compound & symmetry & method & remark & ΔH_mix relative to NbIr3 (Pm-3m) and NbPt3 (Pm-3m) [meV/atom] \\
\hline
IrNb2Pt5 & I4/mmm, tetragonal & LDA (VWN) & doubtful: it includes the strain energy of another functional's geometry & -9.248 \\